Calculated properties

Calculations on a (10-10)-oriented surface of C6PbSi5 (space group No. 157) (14.4 Å film) with PBEsol yield an ionisation energy of 6.08 eV.